Computed values

Compound  Space group  Method  Formation energy [eV/atom]
strontium bismuth tantalate  Aea2  r²SCAN  -2.6
ordered GeTe0.8Se0.2  I4/mmm  r2SCAN+rVV10  0.0
BaEr2O4  Pnma  r²SCAN  -3.7
LiBa2ReN4  P2_1/m  r²SCAN  -1.0
RbDyZnTe3  Cmcm  r2SCAN+rVV10  -1.3
Rb10SrSn12  I-43m  r²SCAN  -0.4
Ca3V2O3S4  P6_3  r²SCAN  -2.3
CrB-type scandium monosilicide  Cmcm  r²SCAN  -0.9
La2CoAlO6  R-3  r2SCAN+U  -3.1
Sc2TeSe2  Immm  r2SCAN+rVV10  -1.8
YbPdIn  P-62m  r²SCAN  -0.8
lithium orthotantalate  P2/c  r²SCAN  -2.7